Computed values

r2SCAN on r2SCAN+rVV10 geometries gives a C atom (in C6H20HfLaN3O2; bonded to 3 H, N and La) of the adsorbed product of the step La-O-H* + Hf(NMe2)4 → La-O-Hf(NMe2)3* + HNMe2 (earlier: LaCp3 binds at O-H and loses Cp as CpH, then H2O replaces the grafted group's Cp with OH, releasing CpH (twice)) on α-cristobalite SiO2(101) surface with 4.9 single silanol groups per nm² (coverage 0.61 per nm²) (remark: the product may have lower forms; less sure, as electrons probably drifted into a level that the hole pulls down) a C Bader charge (core-hole state, incl. hole charge) of -0.79 e and a screening electrons gained by the adsorbate with the core hole (Bader count, which overstates charge transfer) of 0.10.